HSE06+D3(BJ) run on Hf3Zr2S2Se8 (space group Cm) (remark: doubtful: it includes the strain energy of another functional's geometry) finished: heat of formation = -1.59 eV per atom
DFT (PBEsol) run on Sn3PtRu2Mg3 (space group P-62m), (10-10) surface, d_slab = 6.5 Å finished: surface energy γ = 1.34 J/m²
r2SCAN meta-GGA run on YLaP2 (space group R-3m) finished: N(E) within ~0.2 eV of E_F = 0.056 states/eV per atom
N12-SX run on Hg2Cd3SeTe4 (space group R3m), (11-20) surface, d_slab = 4.5 Å finished: EA = 3.14 eV